Calculated properties

GAG(100) surface (Ia-3d)
functional: DFT-r2SCAN
remark: may be polar
surface energy: 2.39 J/m²

NaWO2N (C2/c)
functional: r²SCAN+rVV10
net magnetic moment: 0.00 μB per atom

MgZr(BO3)2 (R-3)
functional: r²SCAN, at 300 K with vibrations
volume at 300 K with vibrations by r2SCAN: 10.00 Å³ per atom

AlHf4S8 (F-43m)
functional: r²SCAN+rVV10
ratio of the second-greatest to the greatest of the three principal plasma energies: 1
share of sunlight that a flat surface absorbs: 71 %
transmittance of daylight through a film 200 nm thick: 21 %
plasmonic quality −ε1/ε2 at 555 nm: 0.00
reflectance at 555 nm: 17 %
contrast of the reflectance between polarisations at 555 nm: 0 points